low-density amorphous InGaZnO4 (4.75 g/cm³), O atom (bonded to 1 In and 2 Ga; 2.76 Å from the defect) at an O vacancy holding one H (charge -1; as H on metal; the missing O was bonded to 1 Ga and 3 Zn; nearest metals Ga at 1.7 Å, Zn at 1.8 Å, Zn at 2.1 Å, Ga at 3.7 Å and In at 3.7 Å) by DFT (r2SCAN) (remark: such values missed their lab check; a learned potential made the glass; it may ionize in a larger cell; metals trap two of the electrons, and in HSE06 such forms are almost never as stable as charge +1) → quadrupole coupling C_Q of ¹⁷O 4.51 MHz, field-gradient asymmetry η 0.04